Computed values

AuNbS2 (P-6m2) by the RPA on formation and cohesion (on r²SCAN's orbitals) => RPA energy of formation ΔEf -0.89 eV atom⁻¹, RPA cohesive energy 4.82 eV atom⁻¹
wurtzite GaAs, (10-10) facet by r2SCAN meta-GGA => surface energy 0.6 J m⁻²; vs observed: GaAs (F-43m): surface energy = 0.76 J/m² (single crystal, (110) face, double cantilever beam)
CaB2C6 (Fmm2) by HSE06 hybrid DFT => V/N 11 Å^3/atom
MnZnCdTe3 (Imm2) by r2SCAN meta-GGA => net magnetization 0.0 μB per atom